Crystal & Space group & Theory & Remark & Formation energy [eV per atom] \\
\hline
Ti2CdBr4 & C2/m & LDA & doubtful: it includes the strain energy of another functional's geometry & -1.15 \\
CoPt3Fe4 & C2/m & SevenNet-l3i5 (machine-learned potential) & - & -0.14 \\
CdBH5 & C2/c & SevenNet-l3i5 (machine-learned potential) & - & 0.08 \\
PbSnO3 & I4/mcm & r²SCAN & - & -1.61 \\
Mo2SnS6 & P-3m1 & r2SCAN+rVV10 & - & -0.61 \\
Tl2FeSe2 & Ibam & HSE & not the ground state & -0.46 \\
ordered Hf1.5Ti1.5Ru2Ir & P4/mmm & HSE & - & -0.94 \\
SrCuSCl & P4/nmm & GGA-PBEsol & - & -1.42 \\